Calculated properties

We ran HSE on CuAgZnZrSe4 (space group C2) (remark: doubtful: it includes the strain energy of another functional's geometry) and found that its energy of mixing from Cu2ZnZrSe4 and Ag2ZnZrSe4 in the Fmm2 structure is 1.218 meV/atom. We ran GGA-PBEsol on the RhRuCaC2 (100) surface (space group I-4m2, No. 119) (11.1 Å slab) and found that its density of states within about 0.2 eV of the Fermi level is 0.415 states/eV per atom. We ran r²SCAN on the (100) surface of Ag2SnS2Se (space group Cmc21) (18.3 Å film) and found that its ionization potential is 5.48 eV. We ran HISS on Ga5PtSc3 (space group P-62m, No. 189) and found that its density of states within about 0.4 eV of the Fermi level is 0.171 states/eV per atom. We ran PET-OMAD-S (machine-learned potential) on AlPt2Y3Mg3 (space group P-62m, No. 189) (remark: without LO-TO splitting) and found that its highest zone-center phonon frequency is 322 cm⁻¹. When GaY2La3Se4 (space group Cm, No. 8) is calculated with GGA-PBEsol, the density is 6.228 g/cm³, the mean distance to the nearest neighbour is 2.916 Å, the lattice constant a is 13.28 Å, the lattice constant b is 5.927 Å, the lattice constant c is 9.383 Å and the β of the conventional cell is 134.9 °. We ran HSE on a neutral V_Lu center (11-fold site) in Lu4B3C4 (space group P2/m, No. 10) (44-site supercell, all Δμ = 0 relative to the elemental phases) (remark: doubtful: it includes the strain energy of another functional's geometry) and found that its formation energy is 6.36 eV. We ran GGA-PBEsol on a neutral Sb_Pt center in half-Heusler PtYbSb (periodic cell with 24 atoms) and found that its density of states within about 0.4 eV of the Fermi level is 5.347 states/eV per atom. When an Y_La center in Sn2La2O7 pyrochlore (1 out of 8) is calculated with r²SCAN, the substitution energy is -0.18 eV. We ran MACE-MPA-0 (machine-learned potential) on a neutral O vacancy (site 2 of 3) in Sr2HfSnO6 (space group P21/c) (40-atom cell, from the pure elements) and found that its formation energy is 5.07 eV. When a neutral O_i center in BiPt2Sb (space group P-6m2, No. 187) (32-site supercell, all Δμ = 0 relative to the elemental phases) is calculated with HSE (remark: doubtful: it includes the strain energy of another functional's geometry), the formation energy is 0.27 eV. We ran GGA-PBEsol on Zr2BTe (space group P63/mmc) and found that its lowest optical phonon at the zone centre (negative if imaginary) is 91.85 cm⁻¹.